Simulation summary

Ir surface vacancy on MnP-structured IrSi(010) with mixed Ir–Si termination, unreconstructed / r2SCAN + transition-state theory with r2SCAN vibrations (remark: this method missed its lab check on pure metals' adatoms; the perfect crystal would probably distort at 0 K; a lower path may exist; this ideal face wouldn't be stable in equilibrium; the crystal distorts easily, so it may depend on the cell; may not be converged with the cell's size) / log10 of the mass-transfer surface diffusivity δ$_{s}$·D$_{s}$ in cm^3/s across [100] at 100 °C, stoichiometric composition -54.3 / log10 of the mass-transfer surface diffusivity δ$_{s}$·D$_{s}$ in cm^3/s across [100] at 300 °C, stoichiometric composition -38.9 / log10 of the mass-transfer surface diffusivity δ$_{s}$·D$_{s}$ in cm^3/s across [100] at 400 °C, stoichiometric composition -34.6
Ni adatom on Ni/Si-terminated fluorite NiSi2(331), unreconstructed surface, lowest-energy termination / PBEsol + transition-state theory with r2SCAN vibrations (remark: the same calculation in r2SCAN missed its lab check on pure metals' adatoms; which defect holds an off-stoichiometry is unsure; a lower path may exist; this ideal face wouldn't be stable in equilibrium) / log10(δD_s / cm³ s⁻¹) at 100 °C along [$\bar{1}$10], stoichiometric crystal -44.8 / log10(δD_s / cm³ s⁻¹) at 300 °C along [$\bar{1}$10], stoichiometric crystal -32.4 / log10(δD_s / cm³ s⁻¹) at 400 °C along [$\bar{1}$10], stoichiometric crystal -29.0